Computed values

compound	system	method	remark	bond dissociation energy at 0 K [eV]
gas-phase dissociation SH(NMe2) → S(NMe2) + H	-	r²SCAN-D4//ωB97X-D3(BJ)	not checked against measurements	2.77
the gas-phase dissociation MoPhF5 → MoPhF4 + F	-	r²SCAN-D4//ωB97X-D3(BJ)	not checked against measurements	3.46
dissociation of PH$_2$(OH) into PH(OH) and H in the gas phase	-	ωB97M-V//ωB97X-D3(BJ)	not checked against measurements	3.25
gas-phase dissociation SiMe3(OAc) → SiMe2(OAc) + CH3	-	r²SCAN-D4//ωB97X-D3(BJ)	not checked against measurements	3.62
dissociation of TaO$_2$Br into TaOBr and O in the gas phase	-	B2GP-PLYP-D3(BJ)//ωB97X-D3(BJ)	not checked against measurements; a ground state's spin is unsure	7.11
the gas-phase dissociation Ir(CO)(PF3) → Ir(PF3) + CO	-	B2GP-PLYP-D3(BJ)//ωB97X-D3(BJ)	not checked against measurements	2.06
the gas-phase dissociation CF3CH2OCF2CHF2 → CHF2CF2O + CF3CH2	parent molecule: 1,1,2,2-tetrafluoroethyl 2,2,2-trifluoroethyl ether	ωB97M-V//ωB97X-D3(BJ)	not checked against measurements	3.92
dissociation of SnCl$_2$Br$_2$ into SnCl$_2$Br and Br in the gas phase	-	PBE0-D3(BJ)//ωB97X-D3(BJ)	not checked against measurements	2.95
dissociation of InFBr into InF and Br in the gas phase	-	r²SCAN-D4//ωB97X-D3(BJ)	not checked against measurements	1.50
gas-phase dissociation Bi(NMe2)3 → Bi(NMe2)2 + NMe2	-	ωB97M-V//ωB97X-D3(BJ)	not checked against measurements	1.92
the gas-phase dissociation SiMe2Cl → SiMe2 + Cl	-	ωB97M-V//ωB97X-D3(BJ)	not checked against measurements	3.69
the gas-phase dissociation SnMe3(NHtBu) → SnMe3 + NHtBu	-	B2GP-PLYP-D3(BJ)//ωB97X-D3(BJ)	not checked against measurements	3.09
dissociation of MoO$_2$F into MoOF and O in the gas phase	-	CCSD(T)//ωB97X-D3(BJ)	not checked against measurements; some of this molecule's thresholds have a large triples correction	6.33
unimolecular gas-phase decomposition of (CF$_3$)$_2$CHOH to CF$_3$CHOH + CF$_3$	parent molecule: hexafluoroisopropanol	ωB97M-V//ωB97X-D3(BJ)	not checked against measurements	3.84
gas-phase dissociation TiCl3(StBu) → TiCl2(StBu) + Cl	-	PBE0-D3(BJ)//ωB97X-D3(BJ)	not checked against measurements	3.89
gas-phase dissociation AuMe(PF3) → Au(PF3) + CH3	-	r²SCAN-D4//ωB97X-D3(BJ)	not checked against measurements	3.16